trigonal MgI₂ (P3m1, No. 156) / HSEsol / CBM effective mass 0.51 mₑ
orthorhombic NaSnBr₃ (Cmc2₁, No. 36) / HISS / CBM effective mass 0.57 mₑ
tetragonal AgBS₂ (I4̄2d, No. 122) / r²SCAN / CBM effective mass 0.37 mₑ
orthorhombic BeZnGe₂N₄ (Ama2, No. 40) / vdW-DF2 / CBM effective mass 0.23 mₑ
Al2PN (Cm) / GGA-PBEsol / CBM effective mass 0.26 mₑ
orthorhombic Rb₂Cu₂HfTe₄ (C222, No. 21) / GGA-PBEsol / CBM effective mass 0.48 mₑ
hexagonal Na₂TaVSe₄ (P6̄m2, No. 187) / GGA-PBEsol (remark: doubtful: the gap is so narrow that the bands may be inverted) / CBM effective mass 0.96 mₑ
CsPdO6I (P312) / r²SCAN / CBM effective mass 2.12 mₑ